Calculated properties

According to MACE-MPA-0 (machine-learned potential), NiCo3 (Pmmm, no. 47) has an E_f of 0.0 eV per atom.